Calculated properties

formula & symmetry & theory & formation energy by the RPA [eV per atom] & cohesive energy by the RPA [eV per atom] \\
\hline
BaAgO2 & P4/mmm & the RPA on formation and cohesion (on PBE's orbitals) & -1.56 & 3.89 \\